Calculated properties

When In4As3S (space group I-42m) is calculated with r²SCAN with the coupling to phonons, the linear specific heat coefficient at the r2SCAN level is 6.85 mJ/(mol K²).
When tetragonal intermetallic Dy2Hg3 (space group I4/mmm, tetragonal) is calculated with r²SCAN with the coupling to phonons, the linear specific heat coefficient at the r2SCAN level is 7.88 mJ/(mol K²).
When orthorhombic titanium zinc germanide Ti2ZnGe3 (space group Amm2, orthorhombic) is calculated with r²SCAN with the coupling to phonons, the linear specific heat coefficient at the r2SCAN level is 9.37 mJ/(mol K²).
We ran r²SCAN with the coupling to phonons on triclinic Cu2Te2Se (space group P-1, triclinic) and found that its linear specific heat coefficient at the r2SCAN level is 3.79 mJ/(mol K²).
We ran r²SCAN with the coupling to phonons on L12 Zr3Al and found that its linear specific heat coefficient at the r2SCAN level is 9.09 mJ/(mol K²).
When CaCoSi2 (space group P21/m) is calculated with r²SCAN with the coupling to phonons, the linear specific heat coefficient at the r2SCAN level is 3.68 mJ/(mol K²).
We ran r²SCAN with the coupling to phonons on sudburyite (PdSb) (space group P63/mmc) and found that its linear specific heat coefficient at the r2SCAN level is 3.06 mJ/(mol K²).
When α′-Ag3In (space group Pm-3m, cubic) is calculated with r²SCAN with the coupling to phonons, the linear specific heat coefficient at the r2SCAN level is 3.70 mJ/(mol K²).